- monoclinic B2CaF8 [C2/m]: DFT (r2SCAN) electronic contribution to the dielectric constant 1.82, phonon contribution to the static permittivity 2.04, index of refraction (n) 1.35, linear birefringence 0.014, R (below Eg) 0.022, electronic polarizability 7.25 Å³ per formula unit; vs measured: B2CaF8 (Pbca): refractive index 1.36 (single crystal, at 589 nm, middle principal value), size of the birefringence 0.002 (single crystal, at 589 nm)
- monoclinic MgSeO3·2H2O [P21/c]: hybrid DFT (HSE06) electronic contribution to the dielectric constant 2.62, index of refraction (n) 1.62, linear birefringence 0.061, R (below Eg) 0.056, electronic polarizability 8.91 Å³ per formula unit
- rhombohedral AgO8S2Sn [R-3]: r²SCAN and HSE06 (remark: has imaginary modes) electronic contribution to the dielectric constant 3.46, index of refraction (n) 1.86, linear birefringence 0.002, R (below Eg) 0.090, electronic polarizability 16.3 Å³ per formula unit, highest longitudinal-optic (LO) polar mode frequency 1262 cm^-1
- rhombohedral CaSSeSr [R3m]: hybrid DFT (HSE06) electronic contribution to the dielectric constant 4.61, index of refraction (n) 2.15, linear birefringence 0.001, R (below Eg) 0.133, electronic polarizability 13.8 Å³ per formula unit